First-principles data

compound	space group	method	remark	excess enthalpy over a mechanical mixture of Cmm2 CdZn3S2Se2 and Cmm2 CdMg3S2Se2 [meV per atom]
CdMg2ZnS2Se2	Cmm2, No. 35	PBE+D3(BJ)	doubtful: it includes the strain energy of another functional's geometry	5.419